* chalcopyrite AgGaS2 (I-42d): PBEsol formation energy -0.52 eV per atom; vs experiment: formation enthalpy = -302.8 kJ/mol (298 K, EMF)
* ZrFe4P2 (P42/mnm), neutral Fe-on-Zr antisite, 28-atom cell: PBEsol+DMFT largest lasting moment of a d shell in the paramagnet 2.622 μB, largest instantaneous moment of a d shell 2.790 μB
* Hf2S3Se (Pm), neutral Hf interstitial, 24-atom cell, from the pure elements: PET-MAD-S 1.6+D3(BJ) (machine-learned potential) formation energy -1.35 eV
* Co4PdNi (Amm2), (010) surface, 3.8 Å film: r²SCAN surface energy 2.20 J/m²
* Cr4NbV (F-43m): PBEsol density of states within about 0.4 eV of the Fermi level 1.196 states/eV per atom
* delafossite AgInO2, Sc_In defect, 1 of 7 replaced: HSE06 (remark: doubtful: it includes the strain energy of another functional's geometry) substitution energy -5.09 eV
* Sc2InAlN4 (P4mm), (110) surface, 8.9 Å film: HISS electron affinity 2.08 eV
* As5Ga4In4Sb3 (Amm2): SOGGA11 formation energy -0.08 eV per atom
* BaLa2O2 (I4/mmm), (101) surface, 4.1 Å film: WC surface energy 0.73 J/m²
* Ga3Al2As3Sb2 (Imm2), neutral As vacancy (next to 4 Al), 30-atom cell, from the pure elements: HSE06 (remark: doubtful: it includes the strain energy of another functional's geometry) formation energy 4.37 eV
* Y2RhGa6 (P-3), neutral Y vacancy, 27-atom cell, from the pure elements: optB88-vdW (remark: doubtful: it includes the strain energy of another functional's geometry) formation energy 2.49 eV
* Ti2Ag3 (P4/nmm), (100) surface, 10.0 Å film: HSE06 work function 3.59 eV
* Sc2Bi3SbTe9 (P1), neutral Te vacancy (site 6 of 9), 30-atom cell, from the pure elements: r2SCAN+D3(BJ) formation energy 2.15 eV
* (10-10) Co5W surface (P-62m), 7.5 Å thin film: HSE06 (remark: doubtful: it includes the strain energy of another functional's geometry) surface energy 1.68 J/m²
* Ge4Pt3Sr2Zn (C222), Sn_Ge defect (site 3 of 3), 1 of 12 replaced: BEEF-vdW density of states within about 0.4 eV of the Fermi level 0.420 states/eV per atom
* (11-20) CaIn2LaRh4 surface (P-6m2), 11.3 Å thin film: r2SCAN+SOC (remark: doubtful: it includes the strain energy of another functional's geometry) surface energy 1.10 J/m²